DFT results

Task: estimate the r2SCAN meta-GGA result for the (001) facet of TcAl6 [Cmcm] (top layer half a layer of Al, then Al).
Answer: surface energy 1.60 J/m2

Q: What does HSE06 hybrid DFT give for interstitial H next to interstitial H in α-quartz SiO2 [P3221] (remark: the host may rearrange around H_i–H_i(-2))?
A: The metastable transition level above valence band (-1/-2) is 5.76 eV and the metastable transition level below conduction band (-1/-2) is 2.02 eV.

Task: estimate the DD-RSH-CAM result for the V_{S} defect in Mg3SeS2 [Immm] (remark: further charges may be stable).
Answer: transition level above valence band (+2/+1) 2.29 eV, transition level below conduction band (+2/+1) 1.48 eV, transition level above valence band (+1/0) 2.65 eV and transition level below conduction band (+1/0) 1.12 eV

Q: What does r2SCAN with HSE06 band edges give for the Co_{Y} defect in Y2(CO3)3 (yttrium(III) carbonate) [I213] (remark: further charges may be stable)?
A: The transition level above valence band (+3/+2) is 0.17 eV, the transition level below conduction band (+3/+2) is 7.56 eV, the transition level above valence band (+2/+1) is 0.85 eV, the transition level below conduction band (+2/+1) is 6.88 eV, the transition level above valence band (+1/0) is 1.91 eV and the transition level below conduction band (+1/0) is 5.82 eV.

Task: estimate the r2SCAN meta-GGA result for the (105) facet of Ag3Ga2AlSe6 [I-4] (top layer Ag, then Se, Ag, GaSe, Se, GaSe, Ag, Se, Ag and AlSe, from the bulk band edges).
Answer: ionization potential 5.68 eV

Q: What does r2SCAN meta-GGA give for the (101) facet of V7Ge [I4/mmm] (top layer half a layer of Ge, then V)?
A: The surface energy is 2.47 J/m2.

Q: What does r2SCAN meta-GGA give for the (110) facet of GaCrSnO6 [P42nm] (top layer O, then 2 O)?
A: The outer atoms move out from slab middle (O) is -0.07 Å.

Q: What does r2SCAN+U give for the (110) facet of K2NaNiF6 [I4/mmm] (top layer NaNiF4, then F, from the bulk band edges)?
A: The electron affinity is 5.75 eV.

Task: estimate the HSE06 hybrid DFT result for Ca on Al's site next to Mg on Al's site in alpha-Al2O3 [R-3c] (remark: the host may rearrange around Ca_Al–Mg_Al(+1)).
Answer: transition level above valence band (+1/0) 0.62 eV and transition level below conduction band (+1/0) 7.48 eV

Task: estimate the r2SCAN with HSE06 band edges result for the H_{i} defect in Mg2HfO4 [C2/m] (optimal growth conditions for forming the defect).
Answer: formation energy with Fermi level in mid gap 0.56 eV

Q: What does r2SCAN+rVV10 with HSE06 band edges give for the F_{O} defect in shcherbinaite (vanadia) (atomic position 4e: 0.25, 0.1, 0.49)?
A: The emission width at 300 K (hole capture at charge 0) is 0.40 eV.

Q: What does r2SCAN+rVV10 give for AmS2Br2 [C2/m]?
A: The layer ionisation energy is 6.39 eV, the layer electron affinity is 6.14 eV, the layer net moment is 5 μB per formula unit, the layer thickness between outermost nuclei is 4.12 Å, the layer spacing in the crystal is 6.53 Å and the shortest contact between layers is 3.72 Å.

Task: estimate the r2SCAN+rVV10 with HSE06 band edges result for Cd2ZnSe2S [Cmc21].
Answer: p type limit above valence band -0.25 eV and n type limit below conduction band -0.55 eV

Q: What does r2SCAN meta-GGA give for the (112) facet of Sr3TiO5 [I4/mcm] (top layer half a layer of Sr4O2, then 2 O, from the bulk band edges)?
A: The ionization potential is 2.92 eV.

Task: estimate the HSE06 hybrid DFT result for the (01-1) surface of In2SiS3 [P-1] (ending in In over InS, from the bulk band edges).
Answer: electron affinity 3.11 eV

Q: What does r2SCAN with HSE06 band edges give for the P_{As} defect in ordered ZnSnAs0.5P1.5 [C2] (optimal growth conditions for forming the defect)?
A: The formation energy with Fermi level at valence band top (charge 0) is -0.04 eV.